First-principles data

1. ZnO (zinc monoxide), Ag–H defect pair (Ag_Zn–Hᵢ), charge 0: r²SCAN (remark: such values missed their lab check, which had only other elements) initial-state Zn 2p core-level binding-energy shift relative to the perfect crystal, averaged over 2 atoms 3.1 Å from the defect center 0.30 eV, Zn 2p initial-state CLS (binding-energy scale, perfect-crystal reference) of one atom at a distance of 3.2 Å from the defect centre 0.29 eV, Zn 2p initial-state CLS (binding-energy scale, perfect-crystal reference) of one atom at a distance of 3.4 Å from the defect centre -0.01 eV, Zn 2p initial-state CLS (binding-energy scale, perfect-crystal reference) of one atom at a distance of 3.5 Å from the defect centre -0.01 eV, initial-state Zn 2p core-level binding-energy shift relative to the perfect crystal, averaged over 2 atoms 3.6 Å from the defect center 0.03 eV